Calculated properties

Ca2PbO4 [Pbam], (010) surface, 9.7 Å film by r2SCAN meta-GGA => mean nearest-neighbour (NN) spacing 2.206 angstrom, distance between the top and bottom atomic planes of the slab 8.622 angstrom, closest atom–atom distance 2.114 angstrom
beta-brass (CuZn), (110) surface, 14.7 Å thick by DFT (PBE) => mean nearest-neighbour (NN) spacing 2.555 angstrom, distance between the top and bottom atomic planes of the slab 12.85 angstrom, closest atom–atom distance 2.539 angstrom
Ta4WTiC6 [C2/m], (010) surface, 14.1 Å film by DFT (PBE) => mean nearest-neighbour (NN) spacing 2.162 angstrom, distance between the top and bottom atomic planes of the slab 12.59 angstrom, closest atom–atom distance 2.085 angstrom
Ca3SSe2(11-20) [P-6m2, no. 187], 10.2 Å thick by DFT (PBE) => mean nearest-neighbour (NN) spacing 2.819 angstrom, distance between the top and bottom atomic planes of the slab 8.289 angstrom, closest atom–atom distance 2.700 angstrom
O5PTa, slab cut parallel to the (100) plane, ~10 Å thick, indexed on the ordered crystal's axes, outermost O replaced by Se by DFT (PBEsol) => mean nearest-neighbour (NN) spacing 1.700 angstrom, thickness d from the bottommost to the topmost atom 10.42 angstrom, distance from a substituted site to the nearest host atom in the film 2.074 angstrom
tin arsenide (Sn4As3) [R-3m, no. 166], (10-11) surface, 7.0 Å thick by DFT (PBEsol) => mean nearest-neighbour (NN) spacing 2.744 angstrom, distance between the top and bottom atomic planes of the slab 5.941 angstrom, closest atom–atom distance 2.682 angstrom
AlGa5Te3Se3, sheet by DFT (PBE) => mean nearest-neighbour (NN) spacing 2.536 angstrom, thickness d from the bottommost to the topmost atom 4.924 angstrom, lattice parameter a 6.890 angstrom, average distance d_avg from Al to the 4 nearest atoms 2.605 angstrom, average distance d_avg from Ga to the 4 nearest atoms 2.567 angstrom
hafnium zirconium titanium sulfide (Hf2ZrTiS8), nanosheet by r2SCAN meta-GGA => mean nearest-neighbour (NN) spacing 2.489 angstrom, thickness d from the bottommost to the topmost atom 2.900 angstrom, lattice parameter a 6.238 angstrom, unit cell dimension b 7.209 angstrom, average distance d_avg from Hf to the 6 nearest atoms 2.535 angstrom, average distance d_avg from Zr to the 6 nearest atoms 2.558 angstrom
Ag-Cu-In compound AgCuIn4 [Cmme, no. 67], (110) surface, 4.7 Å thick by DFT (PBEsol) => mean nearest-neighbour (NN) spacing 2.701 angstrom, distance between the top and bottom atomic planes of the slab 3.322 angstrom, closest atom–atom distance 2.405 angstrom
WMoS2Se2 [Cm], sheet, 2 layers by r2SCAN+D3(BJ) => mean nearest-neighbour (NN) spacing 2.445 angstrom, thickness d from the bottommost to the topmost atom 9.777 angstrom, average spacing between adjacent layers 6.417 angstrom
ordered TaAs0.5P0.5, slab cut parallel to the (11-20) plane, thickness ~10 Å, Bi replacing the outermost As atoms by DFT (PBEsol) => mean nearest-neighbour (NN) spacing 2.528 angstrom, thickness d from the bottommost to the topmost atom 9.940 angstrom, distance from a substituted site to the nearest host atom in the film 2.935 angstrom
Mg-Hg compound MgHg2, slab cut parallel to the (001) plane, ~14 Å thick, indexed on the ordered crystal's axes, outermost Hg replaced by Cd by DFT (PBEsol) => mean nearest-neighbour (NN) spacing 2.955 angstrom, thickness d from the bottommost to the topmost atom 11.74 angstrom, distance from a substituted site to the nearest host atom in the film 2.995 angstrom
ordered AlSe0.5S0.5 [R3m, no. 160], nanosheet, N = 3 layers by PBE+D3(BJ) => mean nearest-neighbour (NN) spacing 2.385 angstrom, thickness d from the bottommost to the topmost atom 20.80 angstrom, average spacing between adjacent layers 7.990 angstrom
TiNbO4 [Cmmm], (010) surface, 10.1 Å film by DFT (PBEsol) => mean nearest-neighbour (NN) spacing 1.931 angstrom, distance between the top and bottom atomic planes of the slab 9.332 angstrom, closest atom–atom distance 1.822 angstrom
barium zinc oxide (Ba2ZnO3) [C2/c, no. 15], (001) surface, 12.4 Å thick by DFT (PBEsol) => mean nearest-neighbour (NN) spacing 2.157 angstrom, distance between the top and bottom atomic planes of the slab 11.23 angstrom, closest atom–atom distance 1.918 angstrom
AlB2-type yttrium disilicide(11-20), 8.1 Å thick by DFT (PBEsol) => mean nearest-neighbour (NN) spacing 2.556 angstrom, distance between the top and bottom atomic planes of the slab 6.255 angstrom, closest atom–atom distance 2.333 angstrom
lithium tungsten oxide (Li4WO4) [I4/m, no. 87], (101) surface, 8.8 Å thick by DFT (PBE) => mean nearest-neighbour (NN) spacing 1.890 angstrom, distance between the top and bottom atomic planes of the slab 7.579 angstrom, closest atom–atom distance 1.872 angstrom
SiTe2 [I-42d], (110) surface, 15.5 Å film by DFT (PBEsol) => mean nearest-neighbour (NN) spacing 2.479 angstrom, distance between the top and bottom atomic planes of the slab 14.49 angstrom, closest atom–atom distance 2.319 angstrom
ordered Ga0.6Al0.4Sb(100) [I-4m2, no. 119], 6.6 Å thick by DFT (PBE) => mean nearest-neighbour (NN) spacing 2.689 angstrom, distance between the top and bottom atomic planes of the slab 4.946 angstrom, closest atom–atom distance 2.676 angstrom
Ti-Au-Cu compound Ti2AuCu [P4mm, no. 99], (110) surface, 4.5 Å thick by DFT (PBEsol) => mean nearest-neighbour (NN) spacing 2.540 angstrom, distance between the top and bottom atomic planes of the slab 2.383 angstrom, closest atom–atom distance 2.472 angstrom
hexagonal close-packed yttrium(10-11), 10.9 Å thick by DFT (PBEsol) => mean nearest-neighbour (NN) spacing 3.379 angstrom, distance between the top and bottom atomic planes of the slab 8.309 angstrom, closest atom–atom distance 3.342 angstrom
Mn-Co-Al compound MnCoAl2 [P4/mmm, no. 123], (110) surface, 5.9 Å thick by DFT (PBEsol) => mean nearest-neighbour (NN) spacing 2.438 angstrom, distance between the top and bottom atomic planes of the slab 4.165 angstrom, closest atom–atom distance 2.382 angstrom
iron cobalt phosphide (FeCoP) [Pnma, no. 62], (001) surface, 12.9 Å thick by DFT (PBEsol) => mean nearest-neighbour (NN) spacing 2.164 angstrom, distance between the top and bottom atomic planes of the slab 11.42 angstrom, closest atom–atom distance 2.116 angstrom
Cd2SnO4 [Pbam], (010) surface, 5.0 Å film by DFT (PBEsol) => mean nearest-neighbour (NN) spacing 2.090 angstrom, distance between the top and bottom atomic planes of the slab 3.513 angstrom, closest atom–atom distance 2.056 angstrom
CoAl (cobalt monoaluminide) [R-3m, no. 166], (11-20) surface, 5.4 Å thick by DFT (PBE) => mean nearest-neighbour (NN) spacing 2.412 angstrom, distance between the top and bottom atomic planes of the slab 4.235 angstrom, closest atom–atom distance 2.350 angstrom
VO2 (vanadium(IV) oxide), slab cut parallel to the (100) plane, thickness ~9 Å, Se replacing the outermost O atoms by DFT (PBE) => mean nearest-neighbour (NN) spacing 1.944 angstrom, thickness d from the bottommost to the topmost atom 10.34 angstrom, distance from a substituted site to the nearest host atom in the film 2.438 angstrom
tantalum vanadium oxide (TaVO5) [Pmn21, no. 31], (100) surface, 7.5 Å thick by DFT (PBE) => mean nearest-neighbour (NN) spacing 1.753 angstrom, distance between the top and bottom atomic planes of the slab 6.345 angstrom, closest atom–atom distance 1.606 angstrom
WMo [Imma], (001) surface, 8.9 Å film by DFT (PBEsol) => mean nearest-neighbour (NN) spacing 2.653 angstrom, distance between the top and bottom atomic planes of the slab 6.566 angstrom, closest atom–atom distance 2.636 angstrom
HgTe (mercury(II) telluride), slab cut parallel to the (110) plane, thickness ~12 Å, S replacing the outermost Te atoms by DFT (PBEsol) => mean nearest-neighbour (NN) spacing 2.656 angstrom, thickness d from the bottommost to the topmost atom 8.747 angstrom, distance from a substituted site to the nearest host atom in the film 2.542 angstrom
Mo3S4Se2 [Cm, no. 8], nanosheet, N = 2 layers by PBE+D3(BJ) => mean nearest-neighbour (NN) spacing 2.426 angstrom, thickness d from the bottommost to the topmost atom 9.694 angstrom, average spacing between adjacent layers 6.220 angstrom
niobium nitride (Nb3N5) [Cmcm, no. 63], (001) surface, 5.2 Å thick by DFT (PBE) => mean nearest-neighbour (NN) spacing 1.935 angstrom, distance between the top and bottom atomic planes of the slab 4.207 angstrom, closest atom–atom distance 1.875 angstrom
copper indium fluoride (CuInF4) [C2/m, no. 12], (100) surface, 3.4 Å thick by DFT (PBEsol) => mean nearest-neighbour (NN) spacing 2.011 angstrom, distance between the top and bottom atomic planes of the slab 2.332 angstrom, closest atom–atom distance 1.863 angstrom